Simulation summary

Q: What does r2SCAN meta-GGA give for Mo2C, amorphous phase (without spin, neighbours within 0.45 Å of the summed covalent radii) (remark: a learned potential made the glass)?
A: The mean number of C neighbours of C is 0.02, the mean number of Mo neighbours of C is 6.24, the mean number of C neighbours of Mo is 3.12 and the mean number of Mo neighbours of Mo is 11.40.